Calculated properties

[DD-PBE0 on HSE06 geometries] α-quartz SiO2, interstitial Li, charge 0, spin 1/2, about C1 symmetry, nucleus: O with 2 Si at 1.60 to 1.76 Å and 1 Li at 1.82 Å, 1.76 Å from the atom with the most spin (remark: this charge is never the stable one; its structure isn't quite that of the measured centre): isotropic ¹⁷O hyperfine constant A_iso = -177 MHz, A_dip(¹⁷O) (A∥ = A_iso + 2A_dip) = -14.6 MHz, ¹⁷O quadrupole coupling constant = -4.57 MHz, net spin within the atom's Voronoi cell = 0.124 electrons